Simulation summary

With r2SCAN, we obtain for YMn3Ge2 (C2/m, monoclinic) a N(E_F) of 0.68 per eV per atom. With r2SCAN, we obtain for SrYRu2Si2 (P4mm, tetragonal) a volume of 21.5 Å3/atom. With r2SCAN, we obtain for Mg2PtZn3 (R-3m, rhombohedral) a B_0 of 104 GPa. Calculations on Sc2AsO2 (I4/mmm, tetragonal) with r2SCAN yield an average Bader charge of Sc of 1.98 e, an average Bader charge of As of -1.29 e and an average Bader charge of O of -1.33 e. Calculations on SrPdAu11 (C2/m) with r2SCAN yield a 4d orbital population per Pd atom (occupied states) of 9.5, a DOS-weighted average of E − E_F over occupied Pd 4d states of -2.50 eV, a 5d orbital population per Au atom (occupied states) of 9.8 and a DOS-weighted average of E − E_F over occupied Au 5d states of -4.16 eV. Calculations on Ca3PtSn3Bi2 (P-62m, hexagonal) with r²SCAN+rVV10 yield a position of the reflectivity dip of 660 nm and a R at the reflectance dip of 46 %. With r2SCAN, we obtain for La2WO4(TeO3)2 (C2/c) an electron effective mass at 21° from the a axis of 2.5 mₑ, an effective mass of electrons along the crystallographic b axis of 4.7 mₑ and an electron effective mass at 21° from the normal to the ab plane of 5.0 mₑ. Calculations on CaLa2Fe3O9 (Pnma, orthorhombic) with HSE06 yield a calculated bandgap energy of 0.80 eV. With r2SCAN, we obtain for TaNbCrMn (P4mm) a calculated bandgap energy of 0.00 eV. With r2SCAN, we obtain for CaAl4 (I4/mmm) a 3p orbital population per Al atom (occupied states) of 2.4 and a DOS-weighted average of E − E_F over occupied Al 3p states of -3.43 eV. Calculations on La2Cu3Ga2 (C2/m) with r2SCAN yield an average Bader charge of La of 1.44 e, an average Bader charge of Cu of -0.53 e and an average Bader charge of Ga of -0.65 e. Calculations on YAuGe (P6_3mc, hexagonal) with r2SCAN yield an ω_p of 1.20 eV, an RMS Fermi velocity of 2.83 ×10⁵ m/s, a resistivity–mean free path product (ρλ) of 139 ×10⁻¹⁶ Ω m², a minimum unscreened plasma frequency of 0.80 eV, a largest principal value of ω_p of 1.36 eV and a figure of merit ρλ along the optimal transport axis of 109 ×10⁻¹⁶ Ω m². With r²SCAN with spin–orbit coupling, we obtain for TiCoZn (P4mm) a spin magnetisation of 0.13 T. Calculations on Sr3Fe2MoO9 (P-3m1, trigonal) with r²SCAN+U yield a calculated E_g^dir of 2.23 eV. Calculations on RbTa2Se4 (C2/m, monoclinic) with r²SCAN+rVV10 yield a volume of 26.1 Å3/atom. Calculations on RbLi2AsSe4 (I-42m, tetragonal) with r²SCAN+rVV10 yield a hole effective mass in the ab plane of 2.0 mₑ and a hole effective mass along c of 1.9 mₑ. With r2SCAN, we obtain for CaLa2Ta2N6 (I4/mmm, tetragonal) a conduction-band density-of-states effective mass of 0.59 mₑ, a N_C (300 K) of 1.1e+19 cm^-3, an energy separation to the next conduction band of 0.09 eV, a hole effective mass of 0.82 mₑ, a hole density-of-states effective mass of 1.8 mₑ and a valence-band effective DOS at 300 K of 5.9e+19 cm^-3. Calculations on TlCr2Br6 (P-31m, trigonal) with r²SCAN+U+rVV10 yield a net magnetization of 0.78 μ_B/atom. With r²SCAN+rVV10, we obtain for C18H33N3O5 (P1, triclinic) a conduction-band density-of-states effective mass of 7.5 mₑ, a N_C (300 K) of 5.1e+20 cm^-3, an energy separation to the next conduction band of 0.01 eV, a hole effective mass of 10 mₑ, a hole density-of-states effective mass of 8.0 mₑ and a valence-band effective DOS at 300 K of 5.7e+20 cm^-3. Calculations on SrCuS2 (P4/nmm, tetragonal) with r2SCAN yield an average Bader charge of Sr of 1.57 e, an average Bader charge of Cu of 0.58 e and an average Bader charge of S of -1.07 e. With r2SCAN, we obtain for Co5RhIr6 (Immm, orthorhombic) a d_NN(Co–Ir) of 2.57 Å and a d_NN(Rh–Ir) of 2.64 Å. Calculations on LaScAu4Al2 (R-3m, rhombohedral) with r2SCAN yield a perceptual lightness L* of 80, a CIELAB red-green coordinate a* of 5, a b* (CIELAB color) of 8 and a C* value in CIELAB color space of 10. With r2SCAN, we obtain for Sr2IrIn3 (P6_3/mmc, hexagonal) (remark: metallic, and in good metals electrons carry most of the heat) a B/G ratio of 1.62, a longitudinal sound velocity of 3.78 km/s, a shear sound velocity of 2.20 km/s, a Debye velocity of 2.44 km/s, a T_Debye of 248 K and a κ_L,min of 0.53 W/(m·K). With r²SCAN shifted to the HSE06 gap, we obtain for Cs2NaBrF6 (I4/mmm, tetragonal) a long-wavelength index of refraction of 1.58, a high-frequency dielectric constant of 2.49, a refractive index at 589 nm of 1.60, a long-wavelength Δn of 0.195, a birefringence at 589 nm of 0.210 and a V_d of 43.